We ran DFT-r2SCAN on CaSeO4 [Cmce] and found that its calculated largest energy gap near the Fermi level is 4.556 eV and its calculated energy separation between the highest filled and lowest empty states is 4.556 eV.

We ran MACE-MPA-0 (machine-learned potential) on orthorhombic ordered LaCu2As0.5P1.5 [Amm2, no. 38] and found that its bulk modulus B is 90 GPa.